Hf5Mn4Ru (P4/mmm), (110) surface, 4.4 Å film
functional: r2SCAN
density of states within about 0.2 eV of the Fermi level: 0.908 states/eV per atom
spin polarisation near the Fermi level: -33.73 %
largest spin moment on one atom: 3.529 μB

(311) L12 FePd3 surface, 4.6 Å film
functional: PBEsol
work function: 4.90 eV

Sb2Se2Te (R-3m, #166), Mg_Sb defect, 1 in 14
functional: MACE-MPA-0+D3(BJ) (machine-learned potential)
substitution energy: -1.64 eV

Sr2Bi2O2S3 (C2/m, #12), Sb_S defect (10-fold site), 1 in 9
functional: DD-RSH-CAM
calculated widest gap near the Fermi level: 1.192 eV
calculated gap between filled and empty levels: 0.428 eV
net spin moment of the cell: 1 μB
largest spin moment on one atom: 0.492 μB

(010) Cs2AuCuSe2 surface (C2/m, #12), 5.4 Å film
functional: PBEsol
calculated band gap: 1.28 eV

MgAgZn2 (I-4m2), (100) surface, 6.1 Å film
functional: HSE06
calculated band gap: 0.00 eV

Nb5Au2 (I4/mmm, #139), O_i (q = 0) defect, 35-atom cell
functional: PBEsol
density of states within about 0.4 eV of the Fermi level: 0.819 states/eV per atom

Hf3TiS4 (Fmm2, #42)
functional: r2SCAN
density of states within about 0.4 eV of the Fermi level: 0.145 states/eV per atom
energy of mixing from TiS and HfS in the P-6m2 structure: 6.984 meV/atom

K2TiFeO6 (P4mm, #99), Vac_O (q = 0) defect (next to 1 Ti), 40-atom cell, from the pure elements
functional: r2SCAN
remark: doubtful
defect formation energy: 0.85 eV

Zr2Ta2Rh (I4/mmm)
functional: MACE-MPA-0 (machine-learned potential)
remark: without LO-TO splitting
top optical phonon: 193 cm-1

(100) In4GaP3As2 surface (Imm2, #44), 8.3 Å film
functional: HSEsol
calculated band gap: 1.81 eV

TiCoGe2 (P4/nmm), (100) surface, 9.2 Å film
functional: r²SCAN+rVV10
work function: 4.58 eV

Zn8S3O2SeTe2 (Pmm2, #25)
functional: LDA
density of states within about 0.4 eV of the Fermi level: 0.118 states/eV per atom

Y2Ag2ZrTiS8 (C2/m, #12)
functional: WC
remark: doubtful: it includes the strain energy of another functional's geometry
energy of mixing from YAgZrS4 and YAgTiS4 in the Imma structure: 3.515 meV/atom

Y2RuNi (P4/mmm), (110) surface, 4.7 Å film
functional: PBEsol
surface energy: 1.35 J/m2

HfPt2, film with its surfaces parallel to the (101) planes, about 13 Å thick ({301} on the underlying tetragonal axes), with Ni for the outermost Pt
functional: r2SCAN
work function: 4.45 eV

BaPtZn (P63/mmc, #194)
functional: HSE06
bulk modulus: 53 GPa

Hf3Co2Li3 (P-62m, #189)
functional: r2SCAN
volume: 16.7 Å³/atom

ZrPdIn5 (P4/mmm, #123), Vac_Pd (q = 0) defect, 28-atom cell
functional: AM05
density of states within about 0.4 eV of the Fermi level: 0.484 states/eV per atom

Ni5SnGe (P4/mmm, #123), Sb_Ge defect, 1 in 4
functional: HISS
density of states within about 0.4 eV of the Fermi level: 0.190 states/eV per atom

AuCu3-type TmIn3
functional: r2SCAN
density of states within about 0.2 eV of the Fermi level: 1.940 states/eV per atom
mean Fermi velocity: 2.148 10⁵ m/s
spin polarisation near the Fermi level: -78.25 %
largest spin moment on one atom: 1.388 μB

La3Rh4Ga2 (C2/m)
functional: HSE06
density of states within about 0.2 eV of the Fermi level: 0.481 states/eV per atom

RuAsO4 (I41md), S substituting for O (next to 2 As and 1 Ru), 1 in 16
functional: HSE06
density of states within about 0.4 eV of the Fermi level: 0.191 states/eV per atom

(010) Ga4AlP4Sb surface (Cm, #8), 3.9 Å film
functional: PBEsol
electron affinity: 3.77 eV

Au3CuIn (P21/c, #14)
functional: PBEsol
shortest distance between two atoms: 2.615 Å

YIrSn (Pnma), (001) surface, 8.0 Å film
functional: HSE06
calculated band gap: 0.00 eV

LaFI2 (P63/mmc, #194), nanosheet, 1 layer
functional: HSE06+D3
ionization energy: 7.17 eV

Sr2UCoO6 (Fm-3m, #225)
functional: PBEsol
remark: doubtful
density of states within about 0.4 eV of the Fermi level: 0.574 states/eV per atom
spin polarisation near the Fermi level: -41.49 %
largest spin moment on one atom: 2.363 μB

CaScB4 (P6/mmm, #191), Zr_Sc defect, 1 in 4
functional: r²SCAN+rVV10
density of states within about 0.4 eV of the Fermi level: 0.227 states/eV per atom

TaNbO5 (C2, #5), Cl_O defect (site 1 of 6), 1 in 20
functional: HSE06
remark: doubtful: it includes the strain energy of another functional's geometry
substitution energy: 4.49 eV

SrCdAsI (R-3m, #166)
functional: rVV10
calculated band gap: 0.50 eV

SiO2 (I-42d, #122), Sb_Si defect, 1 in 16
functional: LDA
remark: doubtful
calculated widest gap near the Fermi level: 2.936 eV
experiment: undoped SiO2 (phase not stated): band gap 9.0 eV (300 K)